Calculated properties

tetragonal ordered K0.5Na0.5LaVO4 (P4mm), (0 0 1)-oriented surface; r²SCAN; specific surface energy: 0.22 J m-2